Simulation summary

low-density a-InGaZnO4 (ρ = 5.53 g/cm³), Ga atom (bonded to 4 O; 3.94 Å from the defect) at interstitial H (charge -1; as H on metal; nearest metals Zn at 1.6 Å, Zn at 1.7 Å, Zn at 2.9 Å, Zn at 3.1 Å and In at 3.3 Å); HSE06 on r2SCAN geometries (remark: such values missed their lab check; a learned potential made the glass; usually not the lowest form at this charge); ⁷¹Ga quadrupolar coupling constant C_Q 35.0 MHz